Simulation summary

RuRbS2 [C2/c] (at 6 GPa) was studied in DFT (r2SCAN) (remark: doubtful: the average over energy may be far from the value at the Fermi level itself, and can even change the other way), where its electronic density of states near the Fermi level (within about 0.2 eV) equals 0.528 states/eV per atom.